Simulation summary

Task: estimate the r2SCAN result for MgCoGe (P4/nmm).
Answer: total magnetic moment per atom 0.0 Bohr magnetons per atom

Q: What does r2SCAN give for CaZnPb (P3m1)?
A: The total magnetic moment per atom is 0.0 Bohr magnetons per atom.

Task: estimate the r2SCAN result for BeB₂C₂ (Pm).
Answer: total magnetic moment per atom 0.0 Bohr magnetons per atom

Task: estimate the r2SCAN+U result for OsFeSr₂O₆ (P4/m).
Answer: total magnetic moment per atom 0.0 Bohr magnetons per atom

Task: estimate the r2SCAN result for Al₂HgO₄ (Pnnm).
Answer: total magnetic moment per atom 0.0 Bohr magnetons per atom

Q: What does r2SCAN give for BaK₂Po₂ (P3̄m1)?
A: The total magnetic moment per atom is 0.0 Bohr magnetons per atom.

Task: estimate the r2SCAN+rVV10 result for KAsTeO₆ (P312).
Answer: total magnetic moment per atom 0.0 Bohr magnetons per atom

Q: What does PBE give for RbScSe₂O₆ (P6₃mc)?
A: The total magnetic moment per atom is 0.0 Bohr magnetons per atom.

Q: What does r2SCAN+rVV10 give for bismuth tellurium chloride (P4/nmm)?
A: The total magnetic moment per atom is 0.0 Bohr magnetons per atom.

Task: estimate the r2SCAN+rVV10 result for CrMnSe₂Br (Pnma) (remark: the magnetic order is undecided).
Answer: total magnetic moment per atom 1.6 Bohr magnetons per atom

Task: estimate the r2SCANh result for CsNa3TiS4 (P-43m).
Answer: total magnetic moment per atom 0.0 Bohr magnetons per atom

Task: estimate the r2SCAN+U result for TiFe₁₁Ni₁₂O₃₂ (R3̄m) (remark: the magnetic order is undecided).
Answer: total magnetic moment per atom 0.1 Bohr magnetons per atom

Task: estimate the r2SCAN+rVV10 result for ScLu₂RbO₅ (C2/m).
Answer: total magnetic moment per atom 0.0 Bohr magnetons per atom

Q: What does r2SCAN give for Ag5Hg2Cl9 (C2/m)?
A: The total magnetic moment per atom is 0.0 Bohr magnetons per atom.

Task: estimate the r2SCAN result for cesium dichloroiodate (Pa3̄).
Answer: total magnetic moment per atom 0.0 Bohr magnetons per atom

Q: What does r2SCAN+U give for BaV2O5(OH) (P1)?
A: The total magnetic moment per atom is 0.0 Bohr magnetons per atom.